Within PET-OMat-S (machine-learned potential), orthorhombic HgZn₂S₃ (space group Cmc2₁, no. 36) is found to have an E_form of -0.58 eV/atom.
Within r²SCAN, monoclinic Ga₃AlMg₂O₈ (space group Cm, no. 8) is found to have an E_form of -2.58 eV/atom.
Within GGA-PBEsol, tetragonal Ni₅Pt₂Fe₃ (space group P4/mmm, no. 123) is found to have an E_form of -0.04 eV/atom.
Ga2Al3PSb2As2 (space group C2) was studied in HSE, where its E_form equals -0.43 eV/atom.